First-principles data

rhombohedral magnesium hafnium oxide MgHfO₃ in R3c; r2SCAN with spin-orbit coupling; band gap with spin-orbit coupling in r2SCAN: 5.94 eV
rhombohedral Be₂(BO₃)F in R32; r2SCAN+rVV10; density: 2.26 g/cm³; energy above competing phases: -47 meV/atom; cohesive energy: 6.39 eV/atom
WH in P63/mmc; DFT-r2SCAN; formation energy: 0.19 eV/atom
monoclinic PtGeP in P2₁/c; DFT-HSE06; calculated least direct gap: 0.71 eV